formula, symmetry, method, B_0 [GPa]
As2TeSe2, C2/m, r2SCAN+rVV10, 27
Ca2PdSi, Amm2, r2SCAN, 49
Ni4Ti4Ge7, I4/mmm, r2SCAN, 160
Ta2TiB2, P4/mbm, r2SCAN, 247
TiAsTe, Immm, r2SCAN+rVV10, 93
kröhnkite-type Na2Cd(SO4)2·2H2O, -, r2SCAN+rVV10, 49
FeMnSi2, P21, r2SCAN, 192
elpasolite Cs2NaYF6, Fm-3m, r2SCAN+rVV10, 42
RuSnBa3O7, Cmcm, r2SCAN, 123
orthorhombic Mn2B, -, r2SCAN, 221
Sc3P2, Pnma, r2SCAN, 99
Mn5Si3-type Zr5Si3, P63/mcm, r2SCAN, 133